At the DFT-r2SCAN level, PtRhFe$_{6}$ (P4/mmm) shows an absorptive part of the interband relative permittivity at 3 eV of 16 and an absorptive part of the interband relative permittivity at 5 eV of 6.5.
According to DFT-r2SCAN, AlPdSm (Pnma) has an absorptive part of the interband relative permittivity at 0.5 eV of 43, an absorptive part of the interband relative permittivity at 0.75 eV of 43, an absorptive part of the interband relative permittivity at 1 eV of 41, an absorptive part of the interband relative permittivity at 1.25 eV of 37, an absorptive part of the interband relative permittivity at 1.5 eV of 31 and an absorptive part of the interband relative permittivity at 2 eV of 18.
At the DFT-r2SCAN level, FeWTa$_{2}$ (P4/mmm) shows an absorptive part of the interband relative permittivity at 3 eV of 19 and an absorptive part of the interband relative permittivity at 5 eV of 15.
According to DFT-r2SCAN, AuNiBaP (P4/nmm) has an absorptive part of the interband relative permittivity at 0.5 eV of 49, an absorptive part of the interband relative permittivity at 0.75 eV of 33, an absorptive part of the interband relative permittivity at 1 eV of 13, an absorptive part of the interband relative permittivity at 1.25 eV of 13, an absorptive part of the interband relative permittivity at 1.5 eV of 12 and an absorptive part of the interband relative permittivity at 2 eV of 8.9.
According to DFT-r2SCAN, Ga$_{2}$TiHf (P4/mmm) has an absorptive part of the interband relative permittivity at 0.5 eV of 59, an absorptive part of the interband relative permittivity at 0.75 eV of 29, an absorptive part of the interband relative permittivity at 1 eV of 18, an absorptive part of the interband relative permittivity at 1.25 eV of 20, an absorptive part of the interband relative permittivity at 1.5 eV of 21 and an absorptive part of the interband relative permittivity at 2 eV of 17.
At the DFT-r2SCAN level, Sc2VNi9 (P4/mmm) shows an absorptive part of the interband relative permittivity at 3 eV of 20 and an absorptive part of the interband relative permittivity at 5 eV of 8.4.
At the DFT-r2SCAN level, Pt5AlSn (P4/mmm) shows an absorptive part of the interband relative permittivity at 0.5 eV of 24, an absorptive part of the interband relative permittivity at 0.75 eV of 20, an absorptive part of the interband relative permittivity at 1 eV of 29, an absorptive part of the interband relative permittivity at 1.25 eV of 49, an absorptive part of the interband relative permittivity at 1.5 eV of 52 and an absorptive part of the interband relative permittivity at 2 eV of 28.
According to DFT-r2SCAN, Pt$_{3}$RuNb$_{4}$ (Pmmm) has an absorptive part of the interband relative permittivity at 3 eV of 20 and an absorptive part of the interband relative permittivity at 5 eV of 14.
At the DFT-r2SCAN level, Al$_{4}$Zn$_{2}$Ba (Cmmm) shows an absorptive part of the interband relative permittivity at 0.5 eV of 79, an absorptive part of the interband relative permittivity at 0.75 eV of 40, an absorptive part of the interband relative permittivity at 1 eV of 37, an absorptive part of the interband relative permittivity at 1.25 eV of 39, an absorptive part of the interband relative permittivity at 1.5 eV of 40 and an absorptive part of the interband relative permittivity at 2 eV of 23.
At the DFT-r2SCAN level, Sc$_{2}$GeAs (R$\bar{3}$m) shows an absorptive part of the interband relative permittivity at 3 eV of 13 and an absorptive part of the interband relative permittivity at 5 eV of 7.8.
At the r²SCAN+rVV10 level, Sc4HfSb5 (Immm) shows an absorptive part of the interband relative permittivity at 3 eV of 15 and an absorptive part of the interband relative permittivity at 5 eV of 7.6.
At the DFT-r2SCAN level, InAg$_{3}$ (I4/mmm) shows an absorptive part of the interband relative permittivity at 3 eV of 5.6 and an absorptive part of the interband relative permittivity at 5 eV of 3.6.
At the r²SCAN+rVV10 level, Ti$_{2}$CTe$_{2}$ (P$\bar{3}$m1) shows an absorptive part of the interband relative permittivity at 3 eV of 15 and an absorptive part of the interband relative permittivity at 5 eV of 7.1.
According to DFT-r2SCAN, AmLaO$_{4}$ (R$\bar{3}$m) has an absorptive part of the interband relative permittivity at 0.5 eV of 9.9, an absorptive part of the interband relative permittivity at 0.75 eV of 3.1, an absorptive part of the interband relative permittivity at 1 eV of 5.3, an absorptive part of the interband relative permittivity at 1.25 eV of 3.9, an absorptive part of the interband relative permittivity at 1.5 eV of 6.1 and an absorptive part of the interband relative permittivity at 2 eV of 4.4.
At the DFT-r2SCAN level, Sn$_{4}$Ir$_{2}$Ca$_{3}$ (C2/m) shows an absorptive part of the interband relative permittivity at 0.5 eV of 50, an absorptive part of the interband relative permittivity at 0.75 eV of 37, an absorptive part of the interband relative permittivity at 1 eV of 29, an absorptive part of the interband relative permittivity at 1.25 eV of 22, an absorptive part of the interband relative permittivity at 1.5 eV of 20 and an absorptive part of the interband relative permittivity at 2 eV of 12.
According to r²SCAN+U, VO$_{2}$(B) has an absorptive part of the interband relative permittivity at 0.5 eV of 3.7, an absorptive part of the interband relative permittivity at 0.75 eV of 4.1, an absorptive part of the interband relative permittivity at 1 eV of 8.3, an absorptive part of the interband relative permittivity at 1.25 eV of 4.1, an absorptive part of the interband relative permittivity at 1.5 eV of 3.0 and an absorptive part of the interband relative permittivity at 2 eV of 3.0.
At the DFT-r2SCAN level, BaSrGa3 (Cmcm) shows an absorptive part of the interband relative permittivity at 0.5 eV of 38, an absorptive part of the interband relative permittivity at 0.75 eV of 24, an absorptive part of the interband relative permittivity at 1 eV of 20, an absorptive part of the interband relative permittivity at 1.25 eV of 22, an absorptive part of the interband relative permittivity at 1.5 eV of 20 and an absorptive part of the interband relative permittivity at 2 eV of 15.
At the DFT-r2SCAN level, Ag$_{2}$RhMg$_{6}$ (P$\bar{3}$m1) shows an absorptive part of the interband relative permittivity at 0.5 eV of 81, an absorptive part of the interband relative permittivity at 0.75 eV of 39, an absorptive part of the interband relative permittivity at 1 eV of 20, an absorptive part of the interband relative permittivity at 1.25 eV of 16, an absorptive part of the interband relative permittivity at 1.5 eV of 17 and an absorptive part of the interband relative permittivity at 2 eV of 20.
According to DFT-r2SCAN, La6RhAg5 (Cmmm) has an absorptive part of the interband relative permittivity at 0.5 eV of 67, an absorptive part of the interband relative permittivity at 0.75 eV of 33, an absorptive part of the interband relative permittivity at 1 eV of 20, an absorptive part of the interband relative permittivity at 1.25 eV of 16, an absorptive part of the interband relative permittivity at 1.5 eV of 13 and an absorptive part of the interband relative permittivity at 2 eV of 14.
According to DFT-r2SCAN, Pd$_{4}$Sr$_{3}$As$_{4}$ (Pmmm) has an absorptive part of the interband relative permittivity at 0.5 eV of 35, an absorptive part of the interband relative permittivity at 0.75 eV of 22, an absorptive part of the interband relative permittivity at 1 eV of 17, an absorptive part of the interband relative permittivity at 1.25 eV of 14, an absorptive part of the interband relative permittivity at 1.5 eV of 11 and an absorptive part of the interband relative permittivity at 2 eV of 10.
According to DFT-r2SCAN, W$_{3}$Ta (R$\bar{3}$m) has an absorptive part of the interband relative permittivity at 3 eV of 20 and an absorptive part of the interband relative permittivity at 5 eV of 18.
According to DFT-r2SCAN, Ir$_{2}$CoMn (I$\bar{4}$m2) has an absorptive part of the interband relative permittivity at 3 eV of 24 and an absorptive part of the interband relative permittivity at 5 eV of 7.6.
At the DFT-r2SCAN level, Al$_{2}$IrCr$_{2}$B$_{2}$ (Cmmm) shows an absorptive part of the interband relative permittivity at 3 eV of 15 and an absorptive part of the interband relative permittivity at 5 eV of 11.
At the DFT-r2SCAN level, Al$_{4}$AuPt$_{2}$ (C2/m) shows an absorptive part of the interband relative permittivity at 0.5 eV of 66, an absorptive part of the interband relative permittivity at 0.75 eV of 38, an absorptive part of the interband relative permittivity at 1 eV of 26, an absorptive part of the interband relative permittivity at 1.25 eV of 19, an absorptive part of the interband relative permittivity at 1.5 eV of 13 and an absorptive part of the interband relative permittivity at 2 eV of 8.9.